Simulation summary

Q: What does ωB97X give for C6GeSi5 (space group No. 156)?
A: The computed band-gap energy is 7.57 eV.

Task: estimate the MGGAC result for La4Ni3O8 (space group No. 139).
Answer: density of states N(E) averaged over approximately EF ± 0.4 eV 0.164 states/eV per atom, spin polarization around the Fermi energy -27.34 % and largest atomic spin magnetic moment 0.747 Bohr magnetons

Q: What does r²SCAN give for Al4Pd2Zn (space group No. 65)?
A: The density of states N(E) averaged over approximately EF ± 0.2 eV is 0.197 states/eV per atom.

Q: What does PET-OMat-S (machine-learned potential) give for CCdN2 (space group No. 166) (sheared by +3% between the [0001] and [11-20] axes) (remark: without LO-TO splitting)?
A: The highest Γ-point phonon frequency is 2027 cm-1.